First-principles data

Heusler HfPd<sub>2</sub>Sn (space group Fm-3m), (110) face, 9.2 Å film | r²SCAN | mean distance to the nearest neighbour 2.761 Å | distance between the film's outermost nuclei 7.223 Å | shortest distance between two atoms 2.733 Å
Sc<sub>2</sub>Zr<sub>2</sub>BiAs (space group I4mm), neutral Zr-on-Bi antisite (Zr<sub>Bi</sub>), 30-atom cell, from the pure elements | r2SCAN+SOC (remark: doubtful: it includes the strain energy of another functional's geometry) | formation energy 3.32 eV
Mg<sub>14</sub>ZnGa (space group P-6m2), neutral H at an interstitial site (H<sub>i</sub>), 48-atom cell | WC | density of states within about 0.4 eV of the Fermi level 0.362 states/eV per atom
double perovskite Sr<sub>2</sub>InReO<sub>6</sub>, (010) face, 11.5 Å film | HSE | calculated band gap 1.51 eV